Within r2SCAN on r2SCAN+rVV10 geometries, intact adsorbed HfCl4 on amorphous HfO2 with 6.7 F atoms/nm² (θ = 0.84 nm⁻²) (remark: one small patch, and a learned potential made the glass; the surface is metastable, as it has a lower form; a bond of the surface opens) is found to have a shift of the vacuum level by the adsorbate (relative to the adsorbate-free surface) of 0.77 eV.

The adsorbed product of the step O-InMe2* + H2O2 → O-InMe(OMe)* + H2O (earlier: InMe3 binds at O-H and loses Me as CH4) on hydroxylated bixbyite In2O3(111), with 3.4 bridging OH per nm² (coverage 0.56 per nm²) was studied in r2SCAN on r2SCAN+rVV10 geometries (remark: the product may have lower forms), where its shift of the vacuum level by the adsorbate (relative to the adsorbate-free surface) equals 0.23 eV.

Within r2SCAN on r2SCAN+rVV10 geometries, intact adsorbed Si(nPr)(OMe)3 on (101)-oriented α-cristobalite SiO2 with a single-silanol surface concentration of 4.9 × 10¹⁴ cm⁻² (θ = 0.61 nm⁻²) is found to have a shift of the vacuum level by the adsorbate (relative to the adsorbate-free surface) of -0.87 eV.